Relaxed structures from a DFT study of interstitial In near the interface of amorphous SiO2 on amorphous InGaZnO4 (model 2)

They can include metastable forms and reference structures, such as a clean host or a free molecule. Learned potentials proposed many of the starting structures, and made any amorphous part.

A periodic cell (Ga20In21O150Si35Zn20, charge +3), relaxed in r2SCAN:
246
Lattice="11 0 0 0 11 0 0 0 26.7144" pbc="T T T"
In 10.98 9.024 0.039
In 8.425 5.813 0.106
Zn 9.033 1.153 0.233
O 7.012 1.475 0.162
O 3.518 9.033 0.157
Zn 10.752 3.515 0.574
O 7.256 3.974 0.56
O 6.728 6.919 0.768
Zn 5.884 0.185 0.911
O 6.761 9.483 0.93
O 9.729 10.53 1.004
Ga 2.542 10.491 1.08
Zn 2.652 7.543 1.216
O 9.719 7.782 1.268
Zn 2.385 2.526 1.677
O 3.942 6.238 1.7
O 4.228 0.047 1.763
O 1.448 9.148 1.819
O 9.6 2.431 1.859
O 1.055 4.071 1.976
O 1.615 0.832 2.133
O 9.095 5.321 2.122
Zn 10.709 6.553 2.332
In 8.472 9.197 2.252
Zn 10.566 0.675 2.428
In 7.885 3.436 2.575
In 5.714 6.651 2.586
O 3.501 3.288 2.993
O 1.46 6.806 3
In 2.815 5.21 3.155
O 6.604 1.98 3.34
Ga 4.551 10.263 3.418
O 7.448 7.637 3.488
Ga 1.621 8.573 3.631
O 8.915 10.766 3.557
In 10.995 3.523 3.66
O 6.747 5.06 3.652
Ga 8.483 5.987 3.834
O 3.523 8.769 3.782
O 6.318 10.15 3.839
Zn 4.829 2.382 3.99
Zn 1.911 0.775 4.171
O 0.185 1.606 4.288
O 3.827 0.625 4.447
Ga 7.35 0.64 4.395
O 9.164 4.073 4.428
O 4.425 6.248 4.422
O 10.021 6.786 4.456
O 0.886 9.979 4.612
Zn 10.085 0.102 5.132
O 1.512 4.562 5.064
Zn 6.844 8.658 5.157
Ga 5.718 5.143 5.321
Ga 3.708 7.702 5.465
O 8.603 1.317 5.632
O 4.578 3.615 5.613
O 1.766 7.758 5.603
In 0.28 6.209 5.988
Ga 2.761 3.558 6.092
O 4.995 8.983 6.13
O 6.127 0.963 6.199
O 6.619 6.74 6.182
O 8.2 9.578 6.233
O 2.425 1.744 6.386
In 9.025 3.201 6.389
O 7.048 4.219 6.392
Ga 1.044 9.44 6.443
In 4.25 0.081 6.451
O 10.933 10.928 6.938
O 3.965 6.611 7.019
Zn 7.788 0.358 7.249
Zn 6.089 2.687 7.161
O 9.557 5.27 7.157
Ga 7.739 5.772 7.298
O 2.61 9.948 7.257
Ga 0.891 1.405 7.408
O 10.841 2.909 7.486
Zn 5.498 7.692 7.587
O 10.83 8.367 7.562
Ga 9.007 8.835 7.655
O 2.766 4.029 7.882
O 7.999 2.204 8.118
O 1.059 6.024 8.085
Ga 2.939 5.844 8.279
O 8.18 7.375 8.425
O 4.493 0.508 8.566
Zn 10.946 4.48 8.576
Zn 3.31 2.422 8.823
O 5.362 3.007 8.934
O 8.293 10.068 8.928
O 7.171 5.202 9.046
O 1.65 1.288 9.133
Ga 0.638 7.651 9.111
In 3.478 9.73 9.113
O 2.472 7.795 9.448
O 5.189 8.384 9.396
O 4.149 5.72 9.741
Ga 8.549 2.644 9.777
Ga 5.627 4.579 9.839
Ga 8.68 6.091 9.8
Zn 9.727 10.608 10.141
O 9.933 1.506 10.25
O 9.431 4.308 10.176
O 10.41 6.829 10.202
In 5.273 1.31 10.369
In 7.011 8.925 10.376
Ga 0.678 2.029 10.478
O 0.192 9.327 10.608
O 3.707 2.65 10.835
O 1.069 3.836 10.794
Ga 4.078 7.255 10.831
O 3.554 10.692 11.016
O 7.298 2.13 11.091
O 8.017 7.101 11.233
O 6.087 10.626 11.367
Ga 2.785 3.959 11.609
O 5.941 4.779 11.659
O 8.634 9.765 11.678
In 1.673 10.267 11.701
Zn 10.529 4.56 11.815
In 9.842 8.071 11.95
O 5.519 7.891 11.999
O 2.911 8.35 11.996
O 0.918 1.176 12.102
O 3.16 5.736 12.163
Zn 1.675 6.982 12.248
In 7.622 0.465 12.493
Zn 6.764 3.369 12.606
O 0.003 6.254 12.711
In 4.508 9.698 12.709
In 6.796 6.354 12.776
O 2.481 3.553 13.396
O 6.194 1.836 13.544
O 10.339 3.579 13.639
O 8.004 4.688 13.551
O 2.351 10.351 13.729
O 0.274 8.645 13.785
O 9.044 0.882 13.854
In 0.936 2.151 13.875
O 8.674 7.374 13.94
In 3.363 5.175 14.263
O 5.532 10.496 14.29
O 5.307 6.059 14.372
Si 9.093 4.057 14.572
Si 1.151 9.776 14.616
In 10.865 6.759 14.713
Si 5.576 1.024 14.82
O 0.145 0.002 14.987
Si 9.507 0.061 15.136
O 4.115 1.613 15.229
O 8.789 9.621 15.246
O 1.942 6.528 15.326
Si 8.262 8.129 15.321
O 4.054 8.046 15.512
O 8.331 3.075 15.554
O 6.692 7.96 15.615
O 1.589 2.523 15.714
O 9.818 5.153 15.708
Si 5.354 7.08 15.651
O 1.61 9.049 15.985
O 6.577 1.197 16.101
Si 3.113 2.473 16.155
O 3.8 4.056 16.173
Si 2.602 7.799 16.209
O 9.187 0.813 16.519
O 9.115 7.377 16.514
Si 7.97 1.866 16.581
O 5.192 6.167 16.959
Si 9.322 5.884 17.189
Si 4.61 4.744 17.478
O 3.114 1.99 17.671
O 8.063 5.127 17.783
O 2.78 7.558 17.758
O 5.833 3.825 17.926
O 7.977 2.472 18.065
O 10.498 6.076 18.239
O 0.724 0.784 18.422
Si 7.327 3.859 18.556
O 3.589 4.936 18.677
Si 1.98 1.784 18.812
O 1.36 3.205 19.269
Si 2.616 7.948 19.338
O 9.866 9.762 19.276
Si 10.841 0.051 19.595
O 3.035 9.473 19.592
O 1.096 7.57 19.695
Si 10.861 6.55 19.796
O 2.881 1.112 19.973
O 7.418 3.974 20.142
Si 3.78 5.438 20.23
O 3.572 7.029 20.228
O 9.899 1.135 20.362
O 9.676 7.423 20.465
O 0.181 5.175 20.581
Si 9.271 8.995 20.634
Si 2.554 10.662 20.603
Si 1.262 3.959 20.705
O 5.272 5.223 20.701
O 0.957 10.527 20.655
O 7.677 9.045 20.965
O 2.688 4.635 21.087
Si 6.506 4.482 21.407
Si 9.355 0.596 21.807
O 0.948 2.819 21.793
O 7.733 0.539 21.871
O 9.803 9.987 21.851
O 3.162 10.613 22.063
O 5.904 3.249 22.25
Si 7.197 10.018 22.214
O 7.314 5.529 22.289
O 5.604 9.88 22.29
O 9.989 1.516 22.965
Si 4.411 10.643 23.063
Si 0.42 2.246 23.204
O 9.597 5.007 23.407
O 8.816 7.438 23.383
O 4.96 1.106 23.454
Si 8.252 5.919 23.549
Si 5.351 2.651 23.633
O 7.796 9.751 23.705
O 1.352 1.202 24.037
O 3.978 3.37 24.18
O 0.442 3.475 24.235
O 0.932 6.003 24.272
Si 8.845 8.71 24.387
O 3.902 9.928 24.408
Si 10.762 4.901 24.495
O 6.5 2.884 24.764
O 3.197 7.354 24.803
O 10.281 9.235 24.834
O 7.557 5.681 24.957
Si 2.046 6.367 25.387
Si 3.994 8.65 25.377
O 5.57 8.295 25.465
Si 1.204 1.252 25.66
Si 3.475 3.524 25.707
O 8.151 8.236 25.806
O 2.748 4.952 25.911
O 10.231 4.919 26.053
O 10.791 1.822 26.223
O 2.394 2.347 26.245
O 1.52 10.787 26.262
Si 6.388 2.94 26.381
O 1.284 7.135 26.598
Si 6.726 8.257 26.557
O 4.772 3.182 26.673

A periodic cell (Ga20In21O150Si35Zn20, charge +3), relaxed in r2SCAN:
246
Lattice="11 0 0 0 11 0 0 0 26.7144" pbc="T T T"
O 4.766 3.185 0.04
In 8.473 5.875 0.111
O 3.531 9.04 0.101
Zn 9.055 1.183 0.233
O 7.044 1.52 0.222
Zn 10.794 3.533 0.573
O 7.253 4.031 0.591
O 6.702 6.94 0.725
Zn 5.907 0.195 0.884
O 6.796 9.507 0.879
O 9.767 10.544 0.953
Ga 2.571 10.494 1.06
Zn 2.699 7.553 1.196
O 9.742 7.79 1.219
O 4.256 0.047 1.736
Zn 2.406 2.526 1.722
O 3.974 6.232 1.706
O 1.48 9.152 1.793
O 9.648 2.456 1.854
O 1.098 4.086 1.979
O 1.653 0.822 2.137
O 9.146 5.359 2.105
In 8.508 9.235 2.191
Zn 10.761 6.602 2.303
Zn 10.623 0.691 2.398
In 7.946 3.487 2.56
In 5.749 6.671 2.573
O 1.502 6.833 2.991
O 3.456 3.263 3.123
In 2.839 5.228 3.15
O 6.67 2.041 3.334
O 7.499 7.671 3.416
Ga 4.621 10.259 3.389
O 8.996 10.812 3.487
Ga 1.706 8.602 3.598
In 0.047 3.544 3.674
O 6.807 5.106 3.653
O 3.61 8.745 3.697
Ga 8.545 6.044 3.812
O 6.411 10.207 3.753
Zn 4.901 2.39 3.992
Zn 1.992 0.831 4.184
Ga 7.447 0.683 4.326
O 0.233 1.624 4.278
O 3.926 0.617 4.432
O 9.21 4.139 4.404
O 10.077 6.856 4.43
O 4.472 6.242 4.454
O 0.996 10.008 4.597
O 1.566 4.639 5.047
Zn 10.131 0.086 5.092
Zn 6.947 8.708 5.074
Ga 5.809 5.173 5.319
Ga 3.791 7.71 5.456
O 8.674 1.376 5.58
O 4.695 3.628 5.616
O 1.879 7.79 5.583
Ga 2.846 3.584 5.979
In 0.353 6.312 5.968
O 5.074 9.021 5.974
O 6.731 6.828 6.124
O 8.376 9.607 6.055
O 6.209 1.025 6.218
O 2.448 1.782 6.233
In 9.044 3.284 6.346
In 4.371 0.079 6.428
Ga 1.183 9.501 6.418
O 7.109 4.327 6.464
O 0.004 10.954 6.893
O 9.621 5.405 7.113
O 4.064 6.699 7.127
Zn 7.882 0.466 7.19
Zn 6.154 2.752 7.208
Ga 0.906 1.5 7.261
O 10.922 3.044 7.293
Ga 7.813 5.912 7.303
O 2.747 9.949 7.265
Zn 5.638 7.807 7.496
O 10.985 8.395 7.506
Ga 9.189 8.953 7.508
O 2.895 4.026 7.778
O 8.103 2.332 8.101
O 1.184 6.131 8.173
Ga 3.035 5.789 8.285
Zn 10.983 4.573 8.43
O 8.347 7.568 8.422
O 4.524 0.703 8.534
Zn 3.351 2.372 8.675
O 8.501 10.277 8.692
O 1.65 1.355 8.957
O 5.493 8.853 9.039
O 5.666 3.138 9.055
O 7.005 5.638 9.06
In 3.619 9.835 9.136
Ga 0.751 7.827 9.151
O 2.586 7.943 9.646
Ga 8.6 2.784 9.786
Ga 8.603 6.303 9.847
Ga 5.673 4.723 9.921
Zn 9.948 10.846 9.875
O 3.94 5.557 10.007
O 10.058 1.726 10.106
O 9.383 4.541 10.059
In 7.196 9.198 10.087
O 10.463 6.958 10.222
Ga 0.822 2.183 10.339
In 5.339 1.459 10.38
O 0.297 9.455 10.37
O 1.193 4.021 10.502
O 3.668 2.683 10.612
O 3.485 10.749 11.013
O 7.458 2.194 11.187
Zn 10.962 5.28 11.175
Ga 3.456 7.248 11.173
Ga 2.941 4.219 11.289
O 8 7.359 11.311
O 6.145 10.707 11.3
O 8.778 10.04 11.384
O 5.154 7.885 11.717
O 6.12 4.82 11.769
In 9.923 8.364 11.826
In 1.59 10.35 11.832
O 1.04 1.331 11.908
O 2.644 5.949 12.243
O 2.701 8.601 12.438
In 7.699 0.469 12.518
In 4.558 9.759 12.519
Zn 6.938 3.389 12.742
In 6.453 6.638 12.692
O 10.798 6.428 12.768
O 2.969 3.518 12.999
Zn 1.503 7.377 13.347
O 0.182 9.094 13.4
O 6.265 1.79 13.583
In 1.548 2.128 13.752
O 1.788 0.025 14.029
O 8.412 4.006 13.974
O 8.023 6.996 14.149
O 10.561 2.583 14.171
In 9.615 5.686 14.171
O 5.209 10.496 14.248
O 8.18 10.55 14.238
In 3.208 5.063 14.306
O 5.072 6.285 14.389
Si 5.393 1.007 14.738
Si 0.71 10.025 14.684
O 3.924 1.703 14.964
Si 9.391 3.157 15.037
O 1.973 6.594 15.124
O 2.034 3.472 15.38
O 10.52 10.814 15.412
Si 9.001 10.278 15.571
Si 5.104 7.238 15.746
Si 7.964 7.562 15.715
O 3.883 8.277 15.684
O 1.355 9.03 15.768
O 10.009 4.535 15.94
O 6.468 8.084 15.887
O 9.104 8.664 15.852
O 8.495 2.288 15.995
Si 3.268 2.695 16.072
Si 2.376 7.856 16.127
O 6.112 1.17 16.185
O 4.372 3.907 16.239
O 8.362 6.3 16.65
Si 7.552 1.298 16.891
O 8.315 10.886 16.902
O 4.971 6.281 17.027
O 2.765 1.889 17.328
Si 9.454 5.306 17.364
Si 4.918 4.755 17.531
O 2.363 7.543 17.681
O 6.372 4.258 17.933
O 10.502 6.176 18.203
O 0.565 0.742 18.347
O 8.878 4.144 18.275
O 7.44 1.921 18.365
Si 1.857 1.716 18.649
O 3.858 4.561 18.704
Si 7.495 3.476 18.798
O 1.319 3.14 19.193
Si 2.536 7.848 19.273
O 9.855 9.683 19.297
Si 10.787 0 19.583
O 3.007 9.352 19.589
O 2.886 1.011 19.673
Si 10.826 6.496 19.809
O 3.645 6.878 19.894
O 1.11 7.456 19.901
Si 3.825 5.308 20.163
O 9.851 1.087 20.353
O 7.357 3.677 20.363
O 0.08 5.058 20.517
O 9.639 7.36 20.494
Si 2.569 10.642 20.48
Si 1.218 3.897 20.632
O 0.969 10.556 20.606
Si 9.255 8.936 20.657
O 5.251 5.173 20.839
O 2.621 4.634 20.978
O 7.663 9.019 20.99
Si 6.445 4.355 21.524
O 0.976 2.755 21.745
Si 9.354 0.556 21.817
O 7.734 0.516 21.9
O 9.811 9.948 21.854
O 3.224 10.777 21.92
Si 7.184 9.999 22.228
O 5.783 3.141 22.338
O 5.592 9.88 22.294
O 7.29 5.405 22.364
O 10.022 1.478 22.955
Si 4.368 10.622 23.032
Si 0.453 2.217 23.174
O 9.626 5.003 23.401
O 8.775 7.404 23.356
O 4.925 1.014 23.639
Si 8.258 5.872 23.565
Si 5.293 2.574 23.741
O 7.797 9.729 23.713
O 1.384 1.193 24.04
O 0.47 3.46 24.19
O 3.743 9.783 24.25
O 3.931 3.322 24.26
O 0.971 5.977 24.276
Si 8.851 8.674 24.36
Si 10.792 4.88 24.482
O 6.465 2.879 24.829
O 3.271 7.242 24.848
O 10.3 9.175 24.789
O 7.595 5.647 24.989
Si 3.991 8.617 25.325
Si 2.061 6.325 25.415
O 5.593 8.385 25.403
Si 1.209 1.246 25.66
Si 3.46 3.498 25.787
O 8.166 8.206 25.788
O 2.711 4.91 25.995
O 10.263 4.909 26.04
O 10.801 1.837 26.206
O 2.397 2.308 26.301
O 1.515 10.776 26.257
Si 6.389 2.972 26.444
Si 6.729 8.276 26.515
O 1.305 7.137 26.6
In 0.015 9.031 26.708

A periodic cell (Ga20In21O150Si35Zn20, charge +3), relaxed in HSE06:
246
Lattice="11 0 0 0 11 0 0 0 26.7144" pbc="T T T"
In 10.959 9.091 0.043
O 6.915 1.391 0.144
In 8.28 5.678 0.058
O 1.304 6.992 0.051
O 3.513 9.097 0.125
Zn 8.925 1.117 0.206
Zn 10.626 3.425 0.584
O 7.177 3.896 0.573
O 6.699 6.882 0.73
Zn 5.825 0.071 0.914
O 6.794 9.433 0.922
O 9.706 10.543 0.976
Ga 2.51 10.542 1.092
Zn 2.757 7.639 1.252
O 9.846 7.817 1.299
Zn 2.289 2.622 1.687
Zn 0.012 6.304 1.676
O 4.188 0.034 1.807
O 9.452 2.367 1.778
O 3.989 6.297 1.77
O 1.469 9.16 1.813
O 0.896 4.137 1.953
O 1.572 0.886 2.109
O 9.085 5.355 2.066
In 8.549 9.18 2.221
Zn 10.508 0.749 2.418
In 7.921 3.497 2.629
In 5.789 6.661 2.606
O 1.387 6.76 3.022
O 3.363 3.351 3.065
In 2.887 5.33 3.265
O 6.601 2.085 3.407
O 7.491 7.687 3.429
Ga 4.524 10.263 3.475
O 8.941 10.788 3.514
Ga 1.555 8.53 3.624
O 6.84 5.129 3.689
O 3.479 8.764 3.746
In 0.153 3.613 3.812
Ga 8.64 6.093 3.778
O 6.32 10.231 3.788
Zn 4.779 2.426 3.989
Zn 1.896 0.754 4.129
Ga 7.396 0.678 4.309
O 0.196 1.647 4.285
O 9.259 4.109 4.41
O 3.813 0.645 4.48
O 4.492 6.287 4.456
O 0.889 9.976 4.621
O 9.871 6.924 4.8
Zn 10.094 0.084 5.132
Zn 6.886 8.708 5.08
O 1.554 4.636 5.17
Ga 5.8 5.163 5.338
Ga 3.721 7.747 5.455
O 8.597 1.323 5.607
O 4.605 3.682 5.598
O 1.791 7.77 5.584
O 5.029 9.032 5.978
In 0.28 6.318 6.116
O 8.294 9.554 6.117
Ga 2.826 3.607 6.156
O 6.671 6.727 6.231
O 6.121 0.974 6.342
O 2.474 1.794 6.423
In 9.035 3.221 6.351
O 7.079 4.21 6.447
In 4.251 0.127 6.498
Ga 1.116 9.442 6.458
O 10.996 10.925 6.954
O 3.96 6.717 7.054
Zn 7.823 0.335 7.21
Zn 6.161 2.683 7.294
O 9.576 5.27 7.265
O 2.697 9.886 7.285
Ga 0.917 1.442 7.375
O 10.87 2.937 7.369
Ga 7.759 5.756 7.358
Zn 5.551 7.78 7.484
Ga 9.118 8.783 7.5
O 10.933 8.31 7.563
O 2.853 4.07 7.943
O 8.092 2.237 8.124
O 1.145 6.09 8.239
Ga 3.046 5.891 8.356
Zn 0.06 4.462 8.496
O 8.311 7.413 8.473
O 4.349 0.625 8.631
O 8.498 10.114 8.729
Zn 3.293 2.418 8.899
O 1.54 1.417 9.132
O 5.477 2.991 9.1
O 7.198 5.241 9.142
O 5.483 8.725 9.103
In 3.588 9.688 9.149
Ga 0.785 7.751 9.271
O 2.694 7.737 9.642
Zn 10.116 10.473 9.719
Ga 8.584 2.732 9.765
O 4.239 5.716 9.816
Ga 8.781 6.113 9.794
Ga 5.674 4.582 9.975
O 9.525 4.352 10.111
In 7.256 8.892 10.127
O 0.713 9.504 10.09
In 5.27 1.266 10.425
O 9.805 1.398 10.387
O 10.559 6.869 10.443
Ga 0.582 1.983 10.545
O 1.045 3.804 10.719
O 3.723 2.674 10.942
Ga 3.856 7.096 11.095
O 3.669 10.639 11.069
O 7.377 2.215 11.153
O 8.078 7.065 11.215
O 6.412 10.634 11.218
O 9.027 9.583 11.351
Zn 10.807 5.07 11.492
Ga 2.662 3.967 11.569
O 5.491 7.816 11.829
In 1.751 10.145 11.802
In 8.27 0.42 11.897
O 5.891 4.717 11.883
O 0.92 1.085 12.075
O 3.167 5.679 12.232
In 9.831 7.874 12.309
O 2.965 8.394 12.346
In 4.821 9.673 12.539
Zn 7.062 3.31 12.696
In 6.852 6.399 12.742
O 0.19 6.078 13.067
Zn 1.887 7.078 13.208
O 0.376 8.983 13.288
O 2.392 3.606 13.425
O 8.238 4.59 13.545
In 4.38 4.447 13.697
O 5.57 2.724 13.825
O 8.373 7.397 13.836
O 5.372 0.027 13.909
O 8.582 0.645 13.855
O 2.128 10.771 13.948
In 1.244 1.766 13.985
O 10.49 3.271 14.017
O 5.424 6.129 14.336
Si 0.938 9.865 14.555
Si 5.261 1.372 14.733
Si 9.156 3.927 14.701
In 0.883 4.779 14.703
O 10.879 0.043 15.006
Si 9.232 10.931 15.122
O 3.724 1.67 15.233
O 2.022 6.449 15.193
Si 8.129 8.005 15.321
O 8.966 9.36 15.302
O 3.934 8.119 15.414
O 6.523 8.206 15.476
O 8.206 3.02 15.601
Si 5.263 7.208 15.567
O 1.526 2.991 15.739
O 9.914 4.992 15.802
O 1.393 8.93 15.769
O 6.229 1.387 16.035
O 3.938 4.119 16.148
Si 2.473 7.763 16.07
Si 3.042 2.721 16.248
O 8.758 0.626 16.477
O 8.592 7.065 16.532
Si 7.691 1.821 16.568
O 5.175 6.332 16.907
Si 9.352 5.804 17.175
Si 4.686 4.889 17.434
O 2.633 7.61 17.637
O 2.99 2.116 17.696
O 5.936 4.034 17.887
O 8.378 4.859 17.999
O 7.739 2.293 18.096
O 10.536 6.288 18.138
O 0.654 0.884 18.415
Si 7.355 3.768 18.613
O 3.631 4.976 18.621
Si 1.897 1.868 18.856
Si 2.6 8.006 19.218
O 9.809 9.855 19.239
O 1.286 3.283 19.307
O 2.998 9.543 19.458
Si 10.793 0.117 19.581
Si 10.847 6.654 19.72
O 1.13 7.616 19.724
O 2.825 1.167 19.969
O 3.644 7.121 20.051
O 7.314 3.823 20.201
Si 3.778 5.526 20.161
O 9.878 1.206 20.371
O 9.672 7.518 20.413
O 0.093 5.265 20.516
Si 2.529 10.679 20.526
Si 9.247 9.07 20.592
O 0.932 10.558 20.596
Si 1.201 4.094 20.708
O 5.229 5.249 20.727
O 2.621 4.813 21.013
O 7.665 9.104 20.952
Si 6.432 4.445 21.416
Si 9.34 0.652 21.808
O 0.931 2.986 21.844
O 9.792 10.049 21.816
O 7.724 0.578 21.913
O 3.174 10.568 21.966
Si 7.211 10.044 22.226
O 5.792 3.255 22.285
O 7.313 5.469 22.254
O 5.623 9.88 22.308
O 9.988 1.578 22.952
Si 4.379 10.606 23.015
Si 0.407 2.317 23.212
O 9.59 5.015 23.444
O 8.763 7.413 23.354
O 4.879 1.072 23.453
Si 8.218 5.893 23.517
Si 5.271 2.612 23.648
O 7.833 9.75 23.703
O 1.328 1.24 24.023
O 3.902 3.319 24.205
O 0.413 3.491 24.305
O 3.836 9.848 24.32
O 0.907 6.01 24.381
Si 8.845 8.668 24.372
Si 10.729 4.914 24.551
O 6.415 2.835 24.785
O 10.294 9.145 24.825
O 7.484 5.64 24.901
O 3.164 7.317 24.908
Si 3.978 8.645 25.366
Si 2.043 6.306 25.487
O 5.556 8.315 25.464
Si 1.145 1.249 25.644
Si 3.428 3.463 25.731
O 8.146 8.187 25.784
O 2.753 4.902 25.967
O 10.176 4.926 26.103
O 10.719 1.781 26.186
O 2.318 2.332 26.269
O 1.482 10.789 26.252
Si 6.31 2.856 26.401
Si 6.729 8.23 26.538
O 4.703 3.101 26.704

A periodic cell (Ga20In21O150Si35Zn20, charge +2, net moment 1 μB), relaxed in HSE06:
246
Lattice="11 0 0 0 11 0 0 0 26.7144" pbc="T T T"
In 10.998 9.051 0.035
In 8.38 5.745 0.073
O 3.527 9.075 0.106
Zn 9.014 1.167 0.197
O 6.96 1.456 0.157
Zn 10.731 3.519 0.6
O 7.219 3.952 0.563
O 6.732 6.906 0.736
Zn 5.864 0.125 0.881
O 6.799 9.463 0.906
O 9.746 10.56 0.962
Ga 2.547 10.536 1.074
Zn 2.695 7.59 1.207
O 9.778 7.845 1.3
Zn 2.356 2.582 1.721
O 3.984 6.281 1.72
O 4.233 0.036 1.776
O 9.532 2.414 1.77
O 1.471 9.187 1.8
O 1.007 4.095 2.023
O 1.634 0.866 2.139
O 9.079 5.351 2.079
In 8.517 9.234 2.219
Zn 10.746 6.555 2.303
Zn 10.574 0.747 2.398
In 7.922 3.463 2.579
In 5.759 6.669 2.583
O 1.504 6.846 2.968
O 3.47 3.337 3.05
In 2.863 5.28 3.182
O 6.63 2.056 3.384
O 7.479 7.67 3.447
Ga 4.573 10.287 3.45
O 8.96 10.804 3.512
Ga 1.647 8.612 3.611
O 6.786 5.104 3.664
O 3.543 8.783 3.73
In 0.089 3.608 3.799
Ga 8.516 6.025 3.803
O 6.363 10.219 3.787
Zn 4.836 2.42 4.021
Zn 1.93 0.815 4.199
O 0.18 1.644 4.248
Ga 7.418 0.676 4.331
O 9.179 4.073 4.388
O 4.466 6.278 4.43
O 10.076 6.755 4.426
O 3.868 0.646 4.478
O 0.941 10.009 4.621
Zn 10.108 0.109 5.126
O 1.539 4.654 5.107
Zn 6.896 8.71 5.108
Ga 5.767 5.179 5.335
Ga 3.733 7.74 5.438
O 8.605 1.328 5.624
O 4.607 3.676 5.62
O 1.802 7.793 5.576
O 5.026 9.037 5.981
Ga 2.796 3.61 6.089
In 0.28 6.345 6.066
O 8.316 9.57 6.131
O 6.676 6.771 6.177
O 6.128 1.006 6.312
O 2.4 1.803 6.294
In 9.007 3.236 6.357
O 7.069 4.267 6.438
In 4.287 0.112 6.495
Ga 1.127 9.478 6.461
O 10.993 10.95 6.919
O 3.966 6.711 7.039
O 9.599 5.32 7.101
Zn 7.808 0.383 7.24
Zn 6.131 2.732 7.276
Ga 7.784 5.825 7.322
O 2.702 9.937 7.289
Ga 0.899 1.471 7.359
O 10.851 2.971 7.356
Zn 5.545 7.785 7.487
O 10.93 8.345 7.534
Ga 9.126 8.881 7.572
O 2.798 4.085 7.868
O 8.032 2.295 8.112
O 1.107 6.131 8.247
Ga 2.989 5.889 8.304
O 8.37 7.412 8.405
Zn 0.021 4.496 8.497
O 4.403 0.676 8.631
O 8.396 10.142 8.786
Zn 3.313 2.484 8.864
O 1.626 1.433 9.065
O 5.42 3.092 9.064
O 7.136 5.373 9.081
O 5.446 8.78 9.065
In 3.576 9.775 9.167
Ga 0.7 7.806 9.284
O 2.599 7.866 9.647
Ga 8.581 2.732 9.769
O 4.146 5.766 9.783
Ga 8.707 6.196 9.817
Ga 5.643 4.692 9.918
Zn 9.853 10.614 10.004
O 9.45 4.436 10.067
O 9.91 1.542 10.191
In 7.107 9.024 10.218
O 0.412 9.485 10.189
In 5.249 1.398 10.446
Ga 0.645 2.026 10.46
O 10.483 6.918 10.485
O 1.021 3.876 10.602
O 3.667 2.717 10.913
O 7.371 2.196 11.117
Ga 3.731 7.145 11.061
O 3.487 10.651 11.077
O 7.991 7.2 11.2
O 6.125 10.669 11.297
Ga 2.609 4.015 11.543
Zn 10.772 5.108 11.465
O 8.738 9.783 11.53
O 5.956 4.805 11.791
O 5.359 7.874 11.769
In 1.589 10.137 11.776
O 0.863 1.102 12.008
O 3.073 5.733 12.187
In 9.716 8.027 12.293
In 7.7 0.464 12.374
O 2.806 8.39 12.367
In 4.563 9.663 12.598
Zn 6.96 3.379 12.693
In 6.756 6.519 12.726
O 0.102 6.047 13.097
Zn 1.771 7.044 13.212
O 2.179 3.622 13.321
O 0.265 9.043 13.317
O 6.138 1.8 13.448
O 8.165 4.519 13.681
In 4.287 4.58 13.726
In 1.155 1.762 13.923
O 8.294 7.489 13.852
O 2.074 10.786 13.937
O 8.623 0.387 14.107
O 10.429 3.156 14.053
O 5.423 6.302 14.336
O 5.256 10.524 14.259
Si 0.927 9.855 14.588
Si 5.424 1.047 14.71
In 0.846 4.72 14.675
Si 9.118 3.808 14.769
O 3.973 1.776 15.035
O 2.052 6.379 15.181
O 10.924 10.99 15.203
Si 8.131 7.933 15.415
Si 9.304 10.765 15.384
O 3.924 8.145 15.496
Si 5.281 7.282 15.639
O 9.112 9.181 15.602
O 1.641 2.92 15.664
O 8.239 2.88 15.723
O 6.561 8.253 15.665
O 1.394 8.85 15.735
O 9.955 4.857 15.846
O 6.285 1.196 16.083
Si 3.168 2.645 16.141
Si 2.468 7.696 16.074
O 3.982 4.082 16.215
O 8.493 6.818 16.509
O 8.801 0.5 16.711
Si 7.706 1.679 16.676
O 5.156 6.333 16.928
Si 9.384 5.677 17.197
O 3.053 1.92 17.545
Si 4.728 4.876 17.457
O 2.572 7.529 17.65
O 6.028 4.093 17.902
O 8.538 4.68 18.096
O 10.543 6.299 18.114
O 7.645 2.186 18.196
O 0.703 0.82 18.382
Si 7.39 3.701 18.667
O 3.687 4.922 18.658
Si 1.985 1.786 18.752
O 1.414 3.219 19.221
Si 2.59 7.955 19.219
O 9.878 9.792 19.247
O 3.004 9.49 19.445
Si 10.844 0.077 19.562
Si 10.859 6.602 19.708
O 1.131 7.576 19.766
O 2.911 1.109 19.885
O 3.646 7.089 20.055
Si 3.804 5.499 20.179
O 9.913 1.163 20.335
O 7.331 3.807 20.252
O 0.127 5.172 20.429
O 9.687 7.457 20.427
Si 2.578 10.654 20.499
Si 1.256 4.017 20.63
Si 9.291 9.023 20.597
O 0.981 10.566 20.604
O 5.253 5.269 20.766
O 7.704 9.084 20.95
O 2.642 4.768 21.01
Si 6.451 4.456 21.447
Si 9.392 0.623 21.783
O 0.974 2.9 21.758
O 9.834 10.016 21.812
O 7.775 0.568 21.885
O 3.218 10.576 21.944
Si 7.247 10.044 22.209
O 5.8 3.264 22.298
O 7.315 5.49 22.288
O 5.658 9.911 22.289
O 10.045 1.547 22.923
Si 4.412 10.628 23.007
Si 0.463 2.297 23.165
O 9.608 5.02 23.408
O 8.798 7.427 23.361
O 4.887 1.097 23.457
Si 8.251 5.907 23.531
Si 5.278 2.636 23.663
O 7.851 9.759 23.694
O 1.384 1.256 24.018
O 3.92 3.363 24.213
O 0.465 3.509 24.212
O 0.933 6.025 24.29
O 3.879 9.876 24.317
Si 8.869 8.689 24.372
Si 10.769 4.918 24.498
O 6.434 2.859 24.785
O 3.227 7.333 24.803
O 10.309 9.182 24.825
O 7.545 5.662 24.93
Si 4.005 8.652 25.343
Si 2.052 6.385 25.396
O 5.586 8.325 25.451
Si 1.199 1.293 25.641
Si 3.444 3.542 25.738
O 8.168 8.211 25.783
O 2.741 4.976 25.94
O 10.225 4.922 26.047
O 10.78 1.851 26.178
O 1.53 10.836 26.249
O 2.36 2.386 26.272
Si 6.341 2.917 26.401
Si 6.748 8.244 26.534
O 1.313 7.17 26.598
O 4.736 3.192 26.7
